Computed values

vacuum-separated ZrO2 (-111) slab containing 6 cation layers and constructed from the monoclinic structure (space group P21/c), with 2 H2O taken up on each face, doped with 2 Y for Zr and 1 O vacancy per 44 Å² cell, dopants in the second cation layer by r2SCAN on r2SCAN+rVV10 geometries (remark: not checked against measurements) -> solution energy (taking up bixbyite Y2O3 and giving off monoclinic ZrO2) 0.496 eV per Y
a free-standing (001) film of 6 cation layers cut from polar orthorhombic (Pca21) Hf0.5Zr0.5O2, polar axis c, Hf and Zr in alternate planes, 1×2 cell, with 2 × (OH⁻ added on the positive face and H⁺ added on the negative face), doped with 1 Y for Hf and 1 interstitial H per 53 Å² cell, dopants in the outermost cation layer at the polarization's positive face by r2SCAN on r2SCAN+rVV10 geometries (remark: not checked against measurements; includes a lasting rearrangement of the host) -> solution energy (taking up bixbyite Y2O3 and H2O and giving off monoclinic HfO2) -1.205 eV per Y
vacuum-separated HfO2 (-111) slab containing 6 cation layers and constructed from the monoclinic structure (space group P21/c), 2×1 cell, bare, doped with 2 Y for Hf and 1 O vacancy per 87 Å² cell, dopants in the second cation layer by r2SCAN on r2SCAN+rVV10 geometries (remark: not checked against measurements; includes a move of the O vacancy to the surface) -> solution energy (taking up bixbyite Y2O3 and giving off monoclinic HfO2) 0.578 eV per Y, change on doping in the vacuum-level step (face near the dopants minus far face) -0.34 eV